First-principles data

Nitrogen trapped by the vanadium vacancy in hexagonal VSi2 (vanadium disilicide) (P6_222) was studied in PBEsol on rescaled r²SCAN geometries (remark: not checked against measurements), where its log10 of the vacancy-to-host-atom ratio at which half of the nitrogen is trapped at 100 °C equals -11.9, its log10 of the vacancy-to-host-atom ratio at which half of the nitrogen is trapped at 400 °C equals -7.1 and its log10 of the vacancy-to-host-atom ratio at which half of the nitrogen is trapped at 800 °C equals -4.9.